Simulation summary

r²SCAN ΔSCF on r²SCAN+rVV10 geometries run on clean β-Si3N4(0001) surface, surface Si atom (bonded to 3 N, and to F of the adsorbate; 0.2 Å below the adsorbate-free surface's top heavy atom; Si-N 1.72 to 1.78 Å, Si-adsorbate F 1.56 Å) beside reacted SF6 (split into F2S (on N) and 4 × F (on Si)), coverage 0.67 per nm² (remark: its lab check passed, but had no case like this; the surface is metastable, as it has a lower form; other products may be lower) finished: binding energy E_b of the silicon 2p3/2 level with respect to the vacuum level of the surface without adsorbates (calibrated to one measured line) = 108.09 eV, Si 2p3/2 core-level shift with respect to the substrate line = 1.28 eV, initial-state term of ΔE_B(Si 2p3/2) relative to the substrate line = 1.00 eV, final-state term of ΔE_B(Si 2p3/2) relative to the substrate peak = 0.28 eV
PBEsol ΔSCF on r²SCAN+rVV10 geometries run on Br-terminated Si(100)-(2×1) (one Br per dimer atom), surface Si atom (bonded to 3 Si, and to C of the adsorbate; 2.0 Å below the adsorbate-free surface's top heavy atom) beside reacted AlMe2Cl (split into CH3AlBrCl (with Br from the slab, with no bond to the surface) and CH3 (on Si)), coverage 0.85 per nm² (remark: its lab check passed, but had no case like this; other products may be lower) finished: binding energy E_b of the silicon 2p3/2 level with respect to the vacuum level of the surface without adsorbates (calibrated to one measured line) = 104.81 eV, Si 2p3/2 core-level shift with respect to the substrate line = 0.06 eV
PBEsol ΔSCF on r²SCAN+rVV10 geometries run on clean NiSi(010) (Pnma setting, b the shortest axis), surface Si atom (bonded to 4 Ni and Si, and to S of the adsorbate; 0.1 Å above the adsorbate-free surface's top heavy atom; one of 2 alike) beside intact adsorbed SF4, coverage 0.89 per nm² (remark: its lab check passed, but had no case like this; the thin slab distorts; the surface is metastable, as it has a lower form; at best metastable, as a reacted form is lower) finished: Si 2p3/2 BE (vs. E_F, one-point calibration to experiment) = 99.43 eV, Si 2p3/2 core-level shift with respect to the substrate line = -0.34 eV
r²SCAN ΔSCF on r²SCAN+rVV10 geometries run on amorphous SiO2 with surface densities of 2.1 OSi(CH3)3 and 2.1 OH per nm², surface Si atom (bonded to O and 2 C, and to O of the adsorbate; 1.3 Å below the adsorbate-free surface's top heavy atom) beside reacted O2 (turned into CH3O2 (with CH3 from the slab, on Si)), coverage 0.69 per nm² (remark: its lab check passed, but had no case like this; one small patch, and a learned potential made the glass; the surface is metastable, as it has a lower form; other products may be lower) finished: binding energy E_b of the silicon 2p3/2 level with respect to the vacuum level of the surface without adsorbates (calibrated to one measured line) = 106.40 eV, Si 2p3/2 core-level shift with respect to the substrate line = -1.98 eV, initial-state term of ΔE_B(Si 2p3/2) relative to the substrate line = -1.80 eV, final-state term of ΔE_B(Si 2p3/2) relative to the substrate peak = -0.18 eV